Simulation summary

Task: estimate the ωB97M-V with measured sublimation enthalpies result for the reaction W(C6H6)2(g) + 12/17 (CH3)3CNH2(g) → W(s) + 42/17 chd(g) + 6/17 N2(g) (chd: 1,3-cyclohexadiene) (remark: this method missed its lab check).
Answer: reaction enthalpy at 298 K -0.85 eV

Task: estimate the CCSD(T) with measured sublimation enthalpies and rev-vdW-DF2's formation energy of the solid result for the reaction TiI4(g) + Si3H8(g) → TiSi2(s) + SiI4(g) + 4 H2(g).
Answer: reaction enthalpy at 298 K -1.04 eV

Q: What does ωB97M-V with measured sublimation enthalpies and rev-vdW-DF2's formation energy of the solid give for the reaction Co(iPr-amd)2(g) + Si2H6(g) → CoSi2(s) + 2 HiPr-amd(g) + 2 H2(g) (HiPr-amd: N,N'-diisopropylacetamidine, iPr-amd: N,N'-diisopropylacetamidinate) (remark: this method missed its lab check)?
A: The reaction enthalpy at 298 K is -3.14 eV.

Task: estimate the ωB97M-V with measured sublimation enthalpies and rev-vdW-DF2's formation energy of the solid result for the reaction 3 MoI4(g) + 13 SiCl4(g) + 8 H2(g) → Mo3Si(s) + 12 SiCl3I(g) + 16 HCl(g) (remark: this method missed its lab check).
Answer: reaction enthalpy at 298 K 3.27 eV

Q: What does CCSD(T) with measured sublimation enthalpies give for the reaction Pt(CH3)2(CO)2(g) + 3/2 N2H4(g) → Pt(s) + 2 CO(g) + 2 H2(g) + 3/2 N2(g) + 2 CH4(g)?
A: The reaction enthalpy at 298 K is -2.92 eV.

Q: What does ωB97M-V with measured sublimation enthalpies give for the reaction Cu(hfac)(vtms)(g) + 1/2 SiH4(g) → Cu(s) + 1/2 SiH3OC(CF3)(CHC(CF3)(O))(g) + 1/2 Hhfac(g) + vtms(g) (Hhfac: hexafluoroacetylacetone (enol), hfac: hexafluoroacetylacetonate, vtms: vinyltrimethylsilane, SiC5H12) (remark: this method missed its lab check)?
A: The reaction enthalpy at 298 K is -0.22 eV.

Task: estimate the ωB97M-V with measured sublimation enthalpies result for the reaction Co(acac)2(g) + BH3(g) → Co(s) + BH2OC(CH3)(CHC(CH3)(O))(g) + 2 C2H4(g) + CO2(g) (acac: acetylacetonate) (remark: this method missed its lab check).
Answer: reaction enthalpy at 298 K -0.90 eV

Task: estimate the ωB97M(2) with measured sublimation enthalpies and rev-vdW-DF2's formation energy of the solid result for the reaction 3 Ni(dmap)2(g) + 1/2 [AlCl3]2(g) + 3/2 H2(g) → Ni3Al(s) + 3 Hdmap(g) + 3 CH3N(CH3)CH2C(CH3)O(g) + 3 HCl(g) (Hdmap: 1-dimethylamino-2-propanol, dmap: 1-dimethylamino-2-propoxide) (remark: the same calculation in ωB97M-V missed its lab check).
Answer: reaction enthalpy at 298 K 4.66 eV

Q: What does ωB97M(2) with measured sublimation enthalpies and rev-vdW-DF2's formation energy of the solid give for the reaction Ti(CH3CH(CH3)O)4(g) + 3 Al(CH3)3(g) → Al3Ti(s) + 4 CH3CHCH2(g) + 5/3 CH3CCH(g) + 4 CO(g) + 73/6 H2(g) (remark: the same calculation in ωB97M-V missed its lab check)?
A: The reaction enthalpy at 298 K is 15.70 eV.

Q: What does CCSD(T) with measured sublimation enthalpies and rev-vdW-DF2's formation energy of the solid give for the overall deposition reaction WBr5(g) + 3/2 Si3H8(g) → WSi2(s) + 5/2 SiBr2(g) + 6 H2(g)?
A: The reaction enthalpy at 298 K is -1.74 eV.

Q: What does ωB97M(2) with measured sublimation enthalpies and rev-vdW-DF2's formation energy of the solid give for the reaction Cu(acac)2(g) + 3/2 [AlI3]2(g) + 5/2 H2(g) → CuAl(s) + 2 Al(acac)I2(g) + 5 HI(g) (acac: acetylacetonate) (remark: the same calculation in ωB97M-V missed its lab check)?
A: The reaction enthalpy at 298 K is 0.38 eV.

Task: estimate the CCSD(T) with measured sublimation enthalpies result for the reaction Rh(hfac)(CO)2(g) + 3/8 Al(CH3)3(g) → Rh(s) + 3/8 Al(hfac)(CH3)2(g) + 1/2 Hhfac(g) + 3/8 CH2CF2(g) + 9/4 CO(g) (Hhfac: hexafluoroacetylacetone (enol), hfac: hexafluoroacetylacetonate).
Answer: reaction enthalpy at 298 K 0.23 eV

Task: estimate the CCSD(T) with measured sublimation enthalpies and rev-vdW-DF2's formation energy of the solid result for the reaction TaI5(g) + 3 Al(CH3)3(g) → Al3Ta(s) + 2 C2H6(g) + 5 CH3I(g).
Answer: reaction enthalpy at 298 K 1.16 eV

Q: What does ωB97M-V with measured sublimation enthalpies give for the reaction MoH2Cp2(g) + 26/3 O3(g) → Mo(s) + 10 CO2(g) + 6 H2O(g) (remark: this method missed its lab check)?
A: The reaction enthalpy at 298 K is -74.09 eV.